When B2CaO6Sr2 (C2/m) is calculated with r2SCAN, the rms displacement along one axis at 0 K (Sr) is 0.041 Å, the rms displacement along one axis at 0 K (Ca) is 0.045 Å, the rms displacement along one axis at 0 K (B) is 0.053 Å and the rms displacement along one axis at 0 K (O) is 0.061 Å. We ran r2SCAN+rVV10 on CdZnTe2 (P-4m2) and found that its isochoric specific heat at 298 K is 0.224 J/(g K). We ran r2SCAN on ordered Ge0.5Si0.5 (C2/m) (calculated at 600 K) and found that its frequency below which heat is carried (50%) is 54 cm-1 and its frequency below which heat is carried (90%) is 118 cm-1. We ran r2SCAN on ordered Cd0.2Zn0.8S (P3m1) and found that its strongest Raman line is 346 cm-1, its strongest Raman line percent of area is 39, its strongest Raman line efficiency is 79 ×10⁻⁹ per cm per sr, its total Raman efficiency is 200 ×10⁻⁹ per cm per sr and its mean electronic permittivity is 5.43. As measured, Cd0.2Zn0.8S (alloy) has an electronic permittivity of 5.1 (infrared reflection). We ran r2SCAN on CoSi2Tm (Cmcm) and found that its resistivity rise at 300 K is 0.38 % per K, its resistivity at 77 K is 2.9 μΩ cm, its resistivity of 8nm wire along best of three axes at 300 K is 21 μΩ cm, its current weighted mean free path at 300 K is 6.1 nm, its Drude lifetime at 300 K is 9.8 fs and its electronic thermal conductivity by Wiedemann Franz at 300 K is 35 W/(m K). When AsB2P (P-4m2) (calculated at 300 K) is calculated with r2SCAN, the lattice thermal conductivity (a) is 440 W/(m K), the lattice thermal conductivity (b) is 440 W/(m K) and the lattice thermal conductivity (c) is 330 W/(m K). We ran r2SCAN + SOC on electrons in BiRuTe (P21/c) (remark: The undoped crystal's own electrons and holes change the coefficient by 10 μV/K or more up to 10¹⁹ per cm³ at 600 K and up to 10²⁰ at 900 K, and the second set's often at heavier doping and lower temperature too. Those values hang on the gap, and on giving electrons and holes the same relaxation time. r2SCAN usually makes a gap too narrow. HSE06 gives these bands a gap of 0.76 eV) and found that its highest power factor over relaxation time (with a coefficient of at least 100 microvolt per K, 300 K) is 10 ×10¹⁰ W/(m K² s). When FeO7P2Pb (P21/c) is calculated with r2SCAN+U, the isochoric specific heat at 298 K is 0.424 J/(g K). When Au2K2P2Se6 (C2/m) is calculated with r2SCAN + SOC (remark: The undoped crystal's own electrons and holes change the coefficient by 10 μV/K or more up to 10¹⁸ per cm³ at 900 K, and the second set's often at heavier doping and lower temperature too. Those values hang on the gap, and on giving electrons and holes the same relaxation time. r2SCAN usually makes a gap too narrow. HSE06 gives these bands a gap of 1.74 eV), the undoped carriers of each sign (600 K) is 5.6e+14 per cm³ and the undoped carriers of each sign (900 K) is 6.2e+16 per cm³. When CaNiO8Pd3 (R-3m) is calculated with r2SCAN+U, the mean phonon frequency (Ca) is 195 cm-1, the mean phonon frequency (Ni) is 216 cm-1, the mean phonon frequency (Pd) is 271 cm-1 and the mean phonon frequency (O) is 477 cm-1. When AgAlSi3O8 (P-1) is calculated with r2SCAN, the rms displacement at 298 K (Ag, a) is 0.193 Å, the rms displacement at 298 K (Ag, b) is 0.169 Å, the rms displacement at 298 K (Ag, c) is 0.203 Å, the rms displacement at 298 K (Al, a) is 0.078 Å, the rms displacement at 298 K (Al, b) is 0.091 Å and the rms displacement at 298 K (Al, c) is 0.079 Å. We ran r2SCAN on the Ge 3d level in α-magnesium orthogermanate (reference: germanium, in space group 227) and found that its binding energy from the valence band top is 28.38 eV, its binding energy shift is -0.98 eV, its initial state part of the shift is -2.40 eV and its screening part of the shift is 1.42 eV.